AlCaLaO4 in I4mm, tetragonal, calculated at 600 K by r2SCAN meta-GGA → phonon thermal conductivity along the a axis 4.2 W/mK, κ_ph ∥ b 4.2 W/mK, κ_lat (c axis) 2.7 W/mK
Ca2Nb2O7 in P-1, at 600 K by r2SCAN meta-GGA → phonon thermal conductivity along the a axis 1.7 W/mK, κ_ph ∥ b 1.5 W/mK, κ_lat (c axis) 1.7 W/mK
CrCuO6Te in P42nm, tetragonal, calculated at 600 K by r2SCAN meta-GGA → phonon thermal conductivity along the a axis 5.4 W/mK, κ_ph ∥ b 5.4 W/mK, κ_lat (c axis) 6.3 W/mK
Cs2Se3Zr in Cmcm, orthorhombic, calculated at 300 K by r²SCAN+rVV10 → lattice thermal conductivity κ_L 0.57 W/mK, isotopically pure lattice thermal conductivity 0.58 W/mK, phonon thermal conductivity κ_ph in grains of size 100 nm 0.53 W/mK, lattice contribution to the thermal diffusivity 0.52 mm²/s, constant-volume volumetric heat capacity ρc_v 1.09 MJ/(m³ K), anharmonic phonon linewidth as a percentage of phonon frequency (weighted by heat capacity) 7.2
α-barium hexafluorozirconate, calculated at 300 K by r2SCAN meta-GGA → lattice thermal conductivity κ_L 1.0 W/mK, isotopically pure lattice thermal conductivity 1.0 W/mK, phonon thermal conductivity κ_ph in grains of size 100 nm 0.98 W/mK, lattice contribution to the thermal diffusivity 0.42 mm²/s, constant-volume volumetric heat capacity ρc_v 2.50 MJ/(m³ K), anharmonic phonon linewidth as a percentage of phonon frequency (weighted by heat capacity) 5.2
Ga4CO4 in Cmc21, at 300 K by r2SCAN meta-GGA → lattice thermal conductivity κ_L 19 W/mK, isotopically pure lattice thermal conductivity 19 W/mK, phonon thermal conductivity κ_ph in grains of size 100 nm 7.8 W/mK, lattice contribution to the thermal diffusivity 8.5 mm²/s, constant-volume volumetric heat capacity ρc_v 2.23 MJ/(m³ K), anharmonic phonon linewidth as a percentage of phonon frequency (weighted by heat capacity) 0.79
CrB-type ScSi in Cmcm, at 600 K by r2SCAN meta-GGA (remark: metallic, and in good metals electrons carry most of the heat; by r2SCAN, their part is 41 W/(m K) at 300 K; the lattice part leaves out scattering by electrons, so may be too high) → phonon thermal conductivity along the a axis 15 W/mK, κ_ph ∥ b 9.7 W/mK, κ_lat (c axis) 16 W/mK
BYF in C2/m, monoclinic, calculated at 300 K by r2SCAN meta-GGA → lattice thermal conductivity κ_L 2.8 W/mK, isotopically pure lattice thermal conductivity 2.8 W/mK, phonon thermal conductivity κ_ph in grains of size 100 nm 2.4 W/mK, lattice contribution to the thermal diffusivity 1.1 mm²/s, constant-volume volumetric heat capacity ρc_v 2.59 MJ/(m³ K), anharmonic phonon linewidth as a percentage of phonon frequency (weighted by heat capacity) 3.5; vs experiment: thermal conductivity 3.5 W/(m K) (monoclinic, 300 K)